Computed values

r²SCAN+rVV10 gives Cd2AsBr (space group I-42d) an average QTAIM atomic volume of Cd of 25.0 Å^3, an average QTAIM atomic volume of As of 34.0 Å^3 and an average QTAIM atomic volume of Br of 38.4 Å^3.